According to hybrid DFT (HSE06), an O vacancy near the interface of orthorhombic Hf<sub>0.5</sub>Zr<sub>0.5</sub>O<sub>2</sub>(100) on amorphous SiO<sub>2</sub> (site bonded to 2 Hf and 1 Zr, 4.5 Å on the orthorhombic Hf<sub>0.5</sub>Zr<sub>0.5</sub>O<sub>2</sub> side of interface 1) (remark: one site in one model; this method missed its lab check) has a (+2/+1) charge transition level above the VBM of orthorhombic Hf<sub>0.5</sub>Zr<sub>0.5</sub>O<sub>2</sub> of 3.99 eV, a transition level below conduction band of orthorhombic Hf0.5Zr0.5O2 (+2/+1) of 1.57 eV, a (+2/+1) charge transition level above the VBM of amorphous SiO<sub>2</sub> of 4.62 eV, a thermodynamic transition level (+2/+1), energy below the conduction band minimum of amorphous SiO<sub>2</sub> of 2.85 eV, a (+1/0) charge transition level above the VBM of orthorhombic Hf<sub>0.5</sub>Zr<sub>0.5</sub>O<sub>2</sub> of 4.20 eV and a transition level below conduction band of orthorhombic Hf0.5Zr0.5O2 (+1/0) of 1.37 eV.